| Compound | Case | Functional | Remark | Result |
|---|---|---|---|---|
| elementary step CCHCHCHC* + * → CCHCHCC* + H* on Mo(110) | - | optB88-vdW//rev-vdW-DF2 | the same calculation in rev-vdW-DF2 missed its lab check | energy barrier for the surface reaction from the adsorbed initial state 0.69 eV |
| the reaction SiH2* → SiH* + H* on Si-terminated PtSi(011) (axes b < a < c) | - | r2SCAN+rVV10//rev-vdW-DF2 | the same calculation in rev-vdW-DF2 missed its lab check | energy barrier for the surface reaction from the adsorbed initial state 0.65 eV |
| the reaction C2H5* → CH3CH* + H* on Si-terminated CoSi2(111) | - | optB88-vdW//rev-vdW-DF2 | the same calculation in rev-vdW-DF2 missed its lab check | energy barrier for the surface reaction from the adsorbed initial state 0.76 eV |
| C₂H₅* dissociation into CH₃* and CH₂* on the Ni/Si-terminated NiSi(111) surface | - | RPBE//rev-vdW-DF2 | - | energy barrier for the surface reaction from the adsorbed initial state 2.30 eV |
| reaction Ta((CH3)3CNH)(NH)* → Ta((CH3)3CNH)N* + H* on N-terminated ε-TaN(10-11) | - | r2SCAN+rVV10//rev-vdW-DF2 | the same calculation in rev-vdW-DF2 missed its lab check | energy barrier for the surface reaction from the adsorbed initial state 0.77 eV |
| the reaction Cu(hfac)* → Cu* + hfac* on Al-terminated θ-CuAl2(001) | hfac: hexafluoroacetylacetonate | r2SCAN+rVV10//rev-vdW-DF2 | the same calculation in rev-vdW-DF2 missed its lab check; the surface itself rearranges; an earlier saddle may be higher | energy barrier for the surface reaction from the adsorbed initial state 0.53 eV |
| cyclo[CCCH(O)CHCHCH]* → CCHCHCHCH(C)O* on Ru(101̄5) | - | optB88-vdW//rev-vdW-DF2 | the same calculation in rev-vdW-DF2 missed its lab check | energy barrier for the surface reaction from the adsorbed initial state 0.71 eV |
| MoO(OH)Cl₂* dissociation to MoO(OH)Cl* and Cl* on the Mo/N termination of β-Mo₂N(001) | - | optB88-vdW//rev-vdW-DF2 | the same calculation in rev-vdW-DF2 missed its lab check | energy barrier for the surface reaction from the adsorbed initial state 0.54 eV |
| formation of SiH₂N(C(CH₃)(NCH(CH₃)₂))(CH(CH₃)₂) and atomic hydrogen from SiH₃N(C(CH₃)(NCH(CH₃)₂))(CH(CH₃)₂) on Ni-terminated δ-Ni₂Si(100) (all species adsorbed, axes b < a < c) | - | optB88-vdW//rev-vdW-DF2 | the same calculation in rev-vdW-DF2 missed its lab check; it probably has a faster way to split; the top lies below the separated reactants or products | energy barrier for the surface reaction from the adsorbed initial state -0.03 eV; transition-state level on the energy profile, with the gas-phase reactant as zero -2.77 eV |
| CH₃CCH(a) → CH₃CC(a) + H(a) on the Al-terminated (110) face of Al₃Ta | - | RPBE//rev-vdW-DF2 | - | energy barrier for the surface reaction from the adsorbed initial state 1.30 eV; transition-state level on the energy profile, with the gas-phase reactant as zero 0.36 eV |
| CHCHCHCHCH* dissociation to CHCHCHCH* and CH* on the silicon-terminated hexagonal MoSi₂(101̄1) surface | - | rev-vdW-DF2 | this method missed its lab check | energy barrier for the surface reaction from the adsorbed initial state 1.11 eV |
| surface step RuF₂(ads) → RuF(ads) + F(ads) on CsCl-structured RuSi(110) with mixed Ru/Si termination | - | r2SCAN+rVV10//rev-vdW-DF2 | the same calculation in rev-vdW-DF2 missed its lab check | energy barrier for the surface reaction from the adsorbed initial state 0.55 eV |
| HCN(a) → CH(a) + N(a) on the Si-terminated (110) face of Mo₅Si₃ | - | optB88-vdW//rev-vdW-DF2 | the same calculation in rev-vdW-DF2 missed its lab check | energy barrier for the surface reaction from the adsorbed initial state 0.85 eV; transition-state level on the energy profile, with the gas-phase reactant as zero -0.70 eV |
| bond-breaking step that turns adsorbed HN(CH₃)₂ into adsorbed N(CH₃)₂ plus hydrogen adatom on Al/Co-terminated CoAl(110) | - | r2SCAN+rVV10//rev-vdW-DF2 | the same calculation in rev-vdW-DF2 missed its lab check; the slab's lower magnetic state isn't used | energy barrier for the surface reaction from the adsorbed initial state 0.98 eV; transition-state level on the energy profile, with the gas-phase reactant as zero -0.31 eV |
| surface reaction SiOC(CF₃)(CHC(CF₃)(O))(ads) → hfac(ads) + Si(ads) on Rh(111) | hfac: hexafluoroacetylacetonate | rev-vdW-DF2 | this method missed its lab check | energy barrier for the surface reaction from the adsorbed initial state 0.68 eV |
| CHOH* -> COH* + H* on γ-TiAl(110) with Al termination | - | r2SCAN+rVV10//rev-vdW-DF2 | the same calculation in rev-vdW-DF2 missed its lab check; the slab's lower magnetic state isn't used | energy barrier for the surface reaction from the adsorbed initial state 0.28 eV |
| the reaction AlI* → Al* + I* on Al/Ir-terminated IrAl(110) | - | RPBE//rev-vdW-DF2 | - | energy barrier for the surface reaction from the adsorbed initial state 0.87 eV; transition-state level on the energy profile, with the gas-phase reactant as zero -2.13 eV |
| formation of cyclo[CH₂CH₂CHCHCH]* and H* from cyclo[CH₂CH₂CH₂CHCH]* on the Co(0001) facet | - | rev-vdW-DF2 | this method missed its lab check | energy barrier for the surface reaction from the adsorbed initial state 0.41 eV; transition-state level on the energy profile, with the gas-phase reactant as zero -0.75 eV |
| Al(C₂H₅)₂Br* dissociation into Al(C₂H₅)Br* and C₂H₅* on the Al/Sc-terminated Al₃Sc(111) surface | - | r2SCAN+rVV10//rev-vdW-DF2 | the same calculation in rev-vdW-DF2 missed its lab check | energy barrier for the surface reaction from the adsorbed initial state 0.47 eV; transition-state level on the energy profile, with the gas-phase reactant as zero -1.31 eV |
| elementary step CCH₂OH* + * → CCHOH* + H* on Ir(111) | - | rev-vdW-DF2 | this method missed its lab check | energy barrier for the surface reaction from the adsorbed initial state 0.49 eV |
| the reaction Ti(CH3C(CH3)O)* → Ti* + CH3C(CH3)O* on N/Ti-terminated TiN(100) | - | optB88-vdW//rev-vdW-DF2 | the same calculation in rev-vdW-DF2 missed its lab check | energy barrier for the surface reaction from the adsorbed initial state 1.77 eV |
| surface step SiF(ads) → F(ads) + Si(ads) on NiSi₂(111) with Si termination | - | optB88-vdW//rev-vdW-DF2 | the same calculation in rev-vdW-DF2 missed its lab check | energy barrier for the surface reaction from the adsorbed initial state 0.44 eV |
| SiHCl₂_ads → SiCl₂_ads + H_ads on silicon-terminated tetragonal WSi₂(112) | - | rev-vdW-DF2 | this method missed its lab check | energy barrier for the surface reaction from the adsorbed initial state 0.55 eV |
| TiBr₂* → TiBr* + Br* on Si-terminated TiSi(210) (b < c < a) | - | r2SCAN+rVV10//rev-vdW-DF2 | the same calculation in rev-vdW-DF2 missed its lab check; the saddle has no imaginary mode on a rigid slab; the top lies below the separated reactants or products | energy barrier for the surface reaction from the adsorbed initial state 0.88 eV |